- cubic Sr2Ir in Fm-3m, No. 225: r2SCAN shear modulus G 17 GPa, Young's modulus 45 GPa
- CaNb2O6 in Pbcn: PBEsol shear modulus G 51 GPa, Young's modulus 130 GPa
- La6N5 in C2/m: r2SCAN shear modulus G 54 GPa, Young's modulus 134 GPa
- hexagonal LiSnP in P6_3mc, No. 186: r2SCAN+rVV10 shear modulus G 19 GPa, Young's modulus 47 GPa